Simulation summary

Task: estimate the hybrid DFT (HSE06) result for HgSiS (space group P3m1).
Answer: computed Eg 0.68 eV